First-principles data

CaZnSiGeN4 in I-4, +1% biaxial strain in the (001) plane; HSE06+BSE; refractive index at λ = 589 nm from the Bethe–Salpeter equation: 2.358
IrRh2Fe3Co2 in Fmmm; MACE-MPA-0 (machine-learned potential); lowest q = 0 optical phonon frequency ν_opt (minus sign if imaginary): 54.65 cm⁻¹
CuFeBr2I2 in P1, biaxially strained by -1% in the (010) plane; r2SCAN+rVV10; net magnetization: 0.00 μB per atom
ordered Ga0.2In0.8As0.4Sb0.6 in I-4m2, +3% axial strain in the [100] direction; MACE-MPA-0 (machine-learned potential); atomic volume: 32.5 Å^3/atom
Sr2Al2O5 in P4/mmm; rigid-ion Morse (force field); atomic volume: 12.1 Å^3/atom
C10H6F6N2O2 in P-1; r2SCAN+D3(BJ); longest C–X distance (X = first-shell neighbor): 1.411 Å
Ti6NbAl5 in P2/m, sheared by +3% between the [100] and [010] axes; PET-OMAD-S (machine-learned potential); strain energy: 3.563 meV atom⁻¹; τ: 2.331 GPa
LiNbIrAl in P4/nmm; r²SCAN; crystal density: 8.727 g/cm³; mean nearest-neighbor separation: 2.601 Å
In3Te2 in R-3m, under 2 GPa pressure; r²SCAN; average DOS within approximately ±0.2 eV of the Fermi level: 0.300 states/eV per atom
Cu3BiSe4 in P-43m; MACE-MPA-0 (machine-learned potential) (remark: without LO-TO splitting); maximum zone-center phonon frequency (no LO-TO splitting): 173 cm⁻¹
ZnSnGePAs in P1, (001)-plane biaxial strain: +2%, cell clamped out of plane; r²SCAN; calculated minimum vertical band gap: 0.426 eV
ordered Cd0.2Hg0.8S in I-4; vdW-DF2; ΔHf: -0.18 eV atom⁻¹